DFT results

* Cs2SnHg2Te4 in C2/m: GGA-PBEsol bulk modulus B_0 21 GPa